Computed values

- metal stack of fcc Ir(111), 2 atomic planes of hexagonal close-packed Ti(0001), and fcc Ir(111), lowest layer named first, shared in-plane supercell holding 16:13:16 surface cells, peak strain 1.8%, angle between close-packed rows across the lower interface 14°, across the upper 14°, metal on both sides oriented alike: RPBE (remark: the same calculation in r2SCAN missed its lab check; an idealized interface; a layer is distorted or partly rebuilt; a lower structure may exist) work of adhesion (between the lower Ir and the Ti) 4.70 J/m², thermodynamic work of adhesion, Ti/upper Ir interface 4.79 J/m^2
- the reaction C6H6* → cyclo[CCHCHCHCHCH]* + H* on Ru(10-15): RPBE//rev-vdW-DF2 (remark: not checked against measurements) reaction energy at infinite separation of the adsorbed species 0.03 eV
- zincblende Si$_{0.5}$Ge$_{0.5}$ (F$\bar{4}$3m, no. 216), complex of C at the Si position and a Si monovacancy, an ordered alloy, charge -1, spin 1/2, about Cs symmetry, nucleus: Ge with 3 Si at 2.41 to 2.44 Å, with the most spin, mean of 2 alike: DD-PBE0 on HSE06 geometries (remark: the ground state is unsure; may be spin-contaminated; the isotropic part lacks core polarization) isotropic ⁷³Ge hyperfine constant -125 MHz, ⁷³Ge axial hyperfine parameter b (defined by A∥ = a + 2b) -10.2 MHz
- pristine TiN(100), reaction iPrOH → C3H7O* + H* (by C-H scission, on the surface's metal atoms; iPrOH = isopropanol), supercell area 1.16 nm², p$_{gas}$ = 10 Pa: transition-state theory on rev-vdW-DF2//r2SCAN+rVV10 (remark: this method missed its lab check on sticking probabilities; its electronic state is in doubt; with estimated vibrations) Arrhenius activation energy of the surface reaction starting from the adsorbed state at 250 °C 1.68 eV, base-10 logarithm of the unimolecular rate constant from the adsorbed state in s⁻¹ at 250 °C -3.4
- gas-phase reaction Ir(EtCp)(C2H4)2 → Ir(EtCp)(C2H4) + C2H4: ωB97M(2)//PBE0-D3(BJ) (remark: not checked against measurements) ΔH$_{diss}$(298 K) of the bond 211.9 kJ/mol
- clean Si-Co-Si trilayer-terminated CoSi$_2$(111), N atom (bonded to 2 C and Ti, and to Si of the surface; one of 3 alike) of intact adsorbed Ti(NMe2)4, surface concentration Γ = 0.91 nm⁻²: RPBE ΔSCF on r2SCAN+rVV10 geometries (remark: its lab check passed, but had no case like this) N 1s binding energy (referenced to the Fermi level, calibrated to one measured line) 398.91 eV
- initially bare Pt(111), after adsorbing 15.0 H per nm², 0.80 nm² cell: r2SCAN+rVV10 (remark: a rebuilt layer, which a real surface needn't reach; r2SCAN+rVV10's magnetism here may be an artefact) average Bader charge on added H atoms coordinated to 1 Pt 0.03 e, average H–Pt bond length of added H bonded to 1 Pt 1.541 Å
- Si$_{42}$C$_{10}$O$_{64}$ model of amorphous silicon oxycarbide containing 9 at.% carbon and no hydrogen, one CO2 molecule, at one cell's bottleneck, in a ring of 10 Si, 1 C and 9 O atoms, centred 2.43 Å from the nearest atom of the undisturbed glass, closest contact C to O 2.52 Å, at the transition state: r2SCAN+rVV10 (remark: the glass is a bond-switching model; for the intact gas, which may also react with the glass) net Bader charge on the molecule -0.03 e, maximum intramolecular bond length d$_{max}$ 1.169 Å, largest shift in position of a host atom 0.30 Å, glass strain energy 0.22 eV
- HexSH adsorbed on bare Cu(111), coverage 0.67 per nm², intact: r2SCAN+rVV10 (remark: this method missed its lab check) adsorption energy E$_{ads}$ (negative = exothermic) -1.41 eV
- the gas-phase ion-pair formation e⁻ + Ta(vinyl)Cl4 → TaCl4⁻ + C2H3⁺ + e⁻: r2SCAN-D4//ωB97X-D3(BJ) (remark: not checked against measurements; a ground state's spin is unsure) 0 K thermochemical limit for the reaction 9.70 eV
- Nd-doped polar orthorhombic ZrO$_2$ (Pca2₁) with Nd on 6.25% of cation sites and charge-compensating vacancies on 1.56% of O sites, σ = 0, Zr$_{30}$Nd$_2$O$_{63}$ SQS (one configuration), homogeneous P reversal through P4_2/nmc: r2SCAN+rVV10 (remark: not checked against measurements) polarization reversal barrier 40.4 meV per formula unit, E$_{reversed}$ − E$_{initial}$ (dopants fixed in place) 30.1 meV per formula unit, half the switched polarization along c 46.8 μC/cm2
- a-HfO$_2$ with a surface OH coverage of 6.7 per nm², reaction O-H* + MoCl5 → O-MoCl4* + HCl at a full inhibitor layer of 3-hexyne (bound by hexyne + H* → C6H11*; 2.5 per nm²), less one molecule per cell,, supercell area 1.19 nm², p$_{gas}$ = 10 Pa: transition-state theory on rev-vdW-DF2//r2SCAN+rVV10 (remark: not checked against measurements; from a constrained structure, not a true saddle; one patch of a glass that a learned potential made; the true top may be higher; with estimated vibrations) log10 of the reaction probability at 400 °C 0.0